Computed values

crystal, space group, case, functional, remark, result, experimental value
IrRh5Ni3, P31m, -, PBEsol, -, spin polarisation near the Fermi level -12.47 %; arithmetic mean of the Voigt and Reuss shear moduli 148.1 GPa; Young's modulus (Voigt–Reuss–Hill average) 377.2 GPa; elastic stiffness constant C11 511.6 GPa; elastic stiffness constant C12 186.0 GPa; elastic stiffness constant C13 151.9 GPa, -
RuPd2NiGe2, P-4m2, +1.5% uniaxial strain parallel to [001], r2SCAN+rVV10, -, DOS near EF (about ±0.2 eV) 0.737 states/eV per atom; E(ε) − E(0) 1.609 meV per atom; stress along the uniaxial loading direction (positive for tension) 2.301 GPa, -
SrCaPd2Zn, Imm2, -, HSE06, -, DOS near EF (about ±0.2 eV) 0.365 states/eV per atom, -
PdAu4Sn, C2/m, -, PBEsol, without LO-TO splitting, highest phonon wavenumber at q = 0 (without LO–TO splitting) 151 cm-1, -
CoPt5, P4/mmm, -, MACE-MPA-0 (machine-learned potential), -, arithmetic mean of the Voigt and Reuss shear moduli 72.14 GPa; Young's modulus (Voigt–Reuss–Hill average) 197.8 GPa; elastic stiffness constant C11 401.0 GPa; elastic stiffness constant C12 160.4 GPa; elastic stiffness constant C13 216.2 GPa; elastic stiffness constant C33 315.9 GPa, -
HfW4Se10, P-3m1, -, rVV10, -, DOS near EF (about ±0.4 eV) 0.495 states/eV per atom, -
PdNb2Se6, C2/m, -, r2SCAN+rVV10, without LO-TO splitting, highest phonon wavenumber at q = 0 (without LO–TO splitting) 294 cm-1, -
InGaAlP3, P3m1, +0.5% isotropic strain within the (0001) plane, r²SCAN, -, "lowest zone-centre optic mode frequency (negative when imaginary) 58.27 cm-1; lattice thermal conductivity at room temperature, averaged over x, y and z 36.45 W/mK; in-plane (⊥ c) lattice thermal conductivity at room temperature 41.70 W/mK; κL,c(300 K) 25.95 W/mK; isotopically pure lattice thermal conductivity κ_pure at room temperature, averaged over x, y and z 37.09 W/mK", -
Mg2ZnO3, I4/mmm, +1.6% uniaxial strain along [001], PET-OMat-S+D3(BJ) (machine-learned potential), -, E(ε) − E(0) 1.591 meV per atom; stress along the uniaxial loading direction (positive for tension) 3.226 GPa, -
KAlO2, P-3m1, -, SevenNet-0 (machine-learned potential), -, ΔHf -2.35 eV/atom, KAlO2 (Pbca): formation enthalpy -1141 kJ/mol (298 K)
Y4ZnGa3, P4/mmm, -, r²SCAN, -, ρph(300 K) in the ab plane 30.70 uOhm cm; phonon contribution to the c-axis resistivity at room temperature 28.59 uOhm cm; λ 0.273; 300 K electron mean free path 8.156 nm, -
FrScO2, P6_3/mmc, -, PBEsol, -, static k value 33.5, -
Ag2ZnSiS4, I-4, +0.8% uniaxial strain along [110], PBEsol, -, lowest zone-centre optic mode frequency (negative when imaginary) 31.37 cm-1, -
Ga2AlB2Sb5, R3m, -, PBEsol, -, volume 24.2 Å³/atom, -
InAl2P2Sb, P3m1, -, vdW-DF2, -, volume 26.9 Å³/atom, -
Mg2AsP7, P1, +2% isotropic strain within the (001) plane, PET-MAD-S 1.6 (machine-learned potential), -, lowest zone-centre optic mode frequency (negative when imaginary) 99.43 cm-1, -
Ca3MgO4, Cmmm, -1.6% uniaxial strain parallel to [001], PBEsol, -, lowest zone-centre optic mode frequency (negative when imaginary) 156.0 cm-1; ⟨ε∞⟩ 3.800; mean long-wavelength refractive index 1.949, -
Ba4Mg2AgAuSn4, Imm2, -, PET-OMat-S (machine-learned potential), -, lowest zone-centre optic mode frequency (negative when imaginary) 37.25 cm-1, -
InAlSe3, R32, fixed InAlS3 cell, N12-SX, -, calculated Eg (direct) 2.264 eV, -
Fe2Pt3Mn, C2/m, -, r2SCAN+rVV10, not the ground state, ΔHf -0.42 eV/atom, -
CaAg3Si2, Cmmm, -, HSE06, -, volume 19.0 Å³/atom, -
Sc2Ag3, I4/mmm, -, r²SCAN, -, a 3.496 Å; lattice parameter c 15.66 Å; crystallographic density Dx 7.173 g/cc; average nearest-neighbor distance 2.908 Å; minimum distance from Sc to its nearest neighbors 2.896 Å; maximum first-shell bond length around scandium 3.496 Å, -
PbCdSn2Se4, Pmmm, +3.38% [100]/[010] shear strain, PBEsol, without LO-TO splitting, highest phonon wavenumber at q = 0 (without LO–TO splitting) 145 cm-1, -
MgLa3O, Pm-3m, -, HSE06, doubtful, DOS near EF (about ±0.2 eV) 0.540 states/eV per atom, -
RbLaSSe, R3m, -, HSE06, -, calculated Eg (direct) 3.564 eV; harmonic average of the effective mass of holes over crystal directions 0.706 m₀, -
Sm6Zn2CuAl3, Cmmm, -, PET-OMat-S (machine-learned potential), -, ΔHf -0.33 eV/atom, -
Hf3Ge3N8, R-3m, -, SevenNet-0 (machine-learned potential), -, K0 226 GPa, -
TaRu5Si4, P4/mmm, "(110) plane strained biaxially by +1.5%, remaining dimensions unchanged", r²SCAN, -, average nearest-neighbor distance 2.524 Å; minimum distance from Ru to its nearest neighbors 2.462 Å; maximum first-shell bond length around ruthenium 2.934 Å, -
SnZn3TeSe3, Pm, -, PBEsol, -, calculated Eg (direct) 1.256 eV, -
FePb3SeTe3, R3m, -, PBEsol+DMFT, not the ground state, maximum PM-phase persistent d-shell moment 3.134 Bohr magnetons; largest equal-time local magnetic moment of any d shell 3.198 Bohr magnetons, -
Na2InGaH4, Amm2, +0.8% uniaxial strain parallel to [001], PBEsol, -, E(ε) − E(0) 0.114 meV per atom; stress along the uniaxial loading direction (positive for tension) 0.289 GPa, -
PtCu3, C2/m, -, PBEsol, -, volume 12.4 Å³/atom, -